First-principles data

InTi₅ [#189]
functional: hybrid DFT (HSE06)
calculated band gap: 0.00 eV

Ca2CuGe2 [C2/m], Hf substituting for Ca (11-fold site), 1 in 12
functional: PET-MAD-S 1.6 (machine-learned potential)
substitution energy E_sub: 0.57 eV

Y₂TeSe [#160], neutral point defect V_Y (site 2 of 2), 28-atom cell, from the pure elements
functional: DFT (r2SCAN)
E_f: 1.57 eV

GaCuMg₄ [#97], point defect In_Mg, 1 in 16
functional: DFT (r2SCAN)
cell parameter a: 6.658 angstrom
length of lattice vector c: 5.118 angstrom
mean dopant–neighbour distance over the 15 closest atoms: 3.204 angstrom
relative variation of the volume per atom: 0.183 %

RuSe₂ (ruthenium diselenide) [#12]
functional: PET-OMat-S (machine-learned potential)
remark: doubtful: it includes the strain energy of another functional's geometry
formation enthalpy: -0.32 eV per atom
experimental value: RuSe2 (Pa-3): formation enthalpy -170.55 kJ/mol, or -0.5892 eV/atom

Ga₂Ta₃Zr [#42], (110) facet, 8.9 Å film
functional: DFT (r2SCAN)
average nearest-neighbor distance: 2.679 angstrom
height difference between the highest and lowest nuclei in the film: 7.268 angstrom
minimum interatomic distance: 2.593 angstrom

MnZrP [#62], (010) facet, 7.2 Å film
functional: HSE12
density of states within about 0.2 eV of the Fermi energy: 0.324 states/eV per atom
spin polarization near the Fermi level: -15.83 %
max. atomic spin moment m_s: 3.997 μ_B

Sc₃Mg₅ [#65]
functional: DFT (LDA)
density of states within about 0.4 eV of the Fermi energy: 0.848 states/eV per atom

AlCu₂ [#164]
functional: DFT-PBEsol
calculated band gap: 0.00 eV

SnZrNb2S8 [P3m1]
functional: rev-vdW-DF2
density of states within about 0.4 eV of the Fermi energy: 0.356 states/eV per atom

RbCsHCl [#160], neutral point defect Csᵢ, 28-atom cell
functional: optB88-vdW
net magnetic moment of the simulation cell (spin only): 1 μ_B
max. atomic spin moment m_s: 0.251 μ_B

Ni₂La₂GeSi [#187]
functional: r²SCAN+rVV10
density of states within about 0.4 eV of the Fermi energy: 0.871 states/eV per atom

SrP₃ [#12]
functional: DFT (r2SCAN)
cell parameter a: 11.54 angstrom
lattice constant b: 7.449 angstrom
length of lattice vector c: 8.610 angstrom

Ga₇Zn₂Ca₂Sr [#166]
functional: DFT-PBEsol
bulk modulus B: 58 GPa

La5Pt2 [C2/c]
functional: DFT (r2SCAN)
cell parameter a: 17.58 angstrom
lattice constant b: 6.884 angstrom
length of lattice vector c: 7.331 angstrom
calculated density: 8.175 g/cm3
average nearest-neighbor distance: 2.963 angstrom
conventional unit cell angle β: 96.65 degrees

Cu₃AgCo₃ [#160], (112̄0) facet, 6.4 Å film
functional: MS-PBEl
density of states within about 0.2 eV of the Fermi energy: 0.514 states/eV per atom
max. atomic spin moment m_s: 2.005 μ_B

B2 MnPd [Pm-3m]
functional: DFT (r2SCAN)
remark: not the ground state
cell parameter a: 3.110 angstrom
experimental value: a = 3.16 Å (β, CsCl type, approximate)

Sr2Zn2GeSn [P-6m2]
functional: DFT (r2SCAN)
formation enthalpy: -0.61 eV per atom

TiTe5 [Cmcm]
functional: DFT (r2SCAN)
remark: doubtful: it includes the strain energy of another functional's geometry
formation enthalpy: -0.41 eV per atom

VZnO₃ [#62]
functional: SevenNet-0 (machine-learned potential)
cell volume per atom: 10.2 Å³/atom

IrLa₆O₁₂ [#148], neutral point defect V_O (next to 1 Ir), 38-atom cell, from the pure elements
functional: vdW-DF-C09
remark: doubtful: it includes the strain energy of another functional's geometry
E_f: 3.42 eV

Al₂Ga₃InN₆ [#157], (101̄0) facet, 9.6 Å film
functional: DFT (r2SCAN)
ionization potential: 6.15 eV

TiZrBa₂O₆ [#225], neutral point defect Tiᵢ, 40-atom cell, from the pure elements
functional: DFT (r2SCAN)
E_f: 4.86 eV

Al₃Cu₂Sc [#191], neutral point defect Sc_Cu, 36-atom cell, from the pure elements
functional: DFT-PBEsol
E_f: 1.81 eV

ZnCo₂Si [#123], (110) facet, 11.4 Å film
functional: r²SCAN+rVV10
work function φ: 4.99 eV

InTi₄SbN₂ [#187]
functional: DFT-PBEsol
remark: without LO-TO splitting
highest phonon wavenumber at q = 0 (without LO–TO splitting): 590 cm^-1

Cu₃Ni₂Y₂ [#12], (100) facet, 13.2 Å film
functional: DFT-PBEsol
work function φ: 3.20 eV

rutile magnesium difluoride [#136], (110) facet, 9.8 Å film
functional: hybrid DFT (HSE06)
electron affinity (EA): 2.25 eV

Ir₃Ca₅O₁₂ [#189]
functional: rev-vdW-DF2
density of states within about 0.4 eV of the Fermi energy: 0.542 states/eV per atom

Sn₂Pb₇ [#162]
functional: optB86b-vdW
density of states within about 0.4 eV of the Fermi energy: 0.471 states/eV per atom

InAs (indium(III) arsenide) [#136], (001) facet, 6.5 Å film
functional: DFT (r2SCAN)
ionization potential: 5.07 eV
experimental value: InAs (F-43m): ionisation energy 5.31 eV (photothreshold)

BaAgSn [P4/nmm]
functional: BEEF-vdW
remark: doubtful: it includes the strain energy of another functional's geometry
formation enthalpy: -0.44 eV per atom